Task: estimate the DFT-PBEsol result for orthorhombic Ca₂SiAl [Cmcm].
Answer: bulk modulus B 52 GPa

Task: estimate the DFT-HSE06 result for cubic TiRh₂In [Fm3̄m].
Answer: average volume per atom 15.4 Å^3/atom